DFT results

LaAlP2O6 (R-3m), at 15 GPa; HSE06 hybrid DFT (remark: doubtful); hole effective mass (harmonic mean over directions): 1.642 mₑ
Mo4CoRh (F-43m, No. 216); r2SCAN meta-GGA; C44: 96.38 GPa; largest local spin magnetic moment μ_spin: 1.937 Bohr magnetons; Poisson's ratio ν_H in the Hill approximation: 0.325; v_L (polycrystal): 5.811 km s⁻¹; isotropic aggregate V_S: 2.960 km s⁻¹; Debye temperature from elastic constants: 396.3 K